## Be2KBO3Cl2 in R32
SCAN results
remark: doubtful: it includes the strain energy of another functional's geometry
energy of formation: -2.61 eV/atom

## Ni3AgSn2Sb in Cm
SevenNet-l3i5 (machine-learned potential) results
energy of formation: -0.13 eV/atom

## InCdSbTe in R3m
r2SCAN meta-GGA results
energy of formation: -0.39 eV/atom

## RbNaMnF5 in Pmmm
HSE06 hybrid DFT results
energy of formation: -2.79 eV/atom

## CaMg2AgSi in I4mm
DFT (PBEsol) results
energy of formation: -0.30 eV/atom

## AgCuF6 in R-3
DFT-LDA results
remark: doubtful: it relaxed to a cell whose proportions differ from the given one's by over 8%
energy of formation: -1.31 eV/atom

## Al2Ga2InP5 in C2221
DFT (PBEsol) results
remark: doubtful: it relaxed to a cell whose proportions differ from the given one's by over 8%
energy of formation: -0.42 eV/atom

## GaNiMn in P63/mmc
MACE-MPA-0 (machine-learned potential) results
energy of formation: -0.28 eV/atom

## HZnOF in Pmn21
RPA@r2SCAN results
energy of formation: -1.81 eV/atom

## RhFe7Re4Si4 in P-43m
r2SCAN meta-GGA results
energy of formation: 0.06 eV/atom

## copper niobium selenide (Cu3NbSe4) in I-42m
PET-OMAD-S (machine-learned potential) results
energy of formation: -0.32 eV/atom

## Ti3Co2Cu2 in I4/mmm
MACE-MPA-0 (machine-learned potential) results
energy of formation: -0.17 eV/atom

## Li5SbO5 in C2/m
MACE-MPA-0 (machine-learned potential) results
energy of formation: -2.00 eV/atom

## YTiPt6 in P4/mmm
MACE-MPA-0 (machine-learned potential) results
energy of formation: -0.95 eV/atom

## calcium hydride (CaH2) in Fm-3m
DFT-LDA results
energy of formation: -0.68 eV/atom
measured: CaH2 (Pnma): formation enthalpy = -186.2 kJ/mol (298 K)

## NiMn4Ta5 in P4/mmm
HSE06 hybrid DFT results
energy of formation: 0.29 eV/atom